Q: What does GGA-PBEsol give for BiCs₃ (P6₃/mmc, hexagonal)?
A: The volume is 56 Å³/atom.

Task: estimate the r²SCAN result for SrTiN2O8 (C2/c) (-1.2% biaxial strain in the (100) plane) (remark: doubtful).
Answer: mean electron mass 3.01 m_e